DFT results

crystal	method	shortest O–Co bond length between adsorbate and surface [Å]	largest C-C bond length inside the adsorbate [Å]	C-O bond length of the adsorbed species [Å]
CH3CH(CH3)OH adsorbed on Co(0001)	rev-vdW-DF2	2.15	1.52	1.47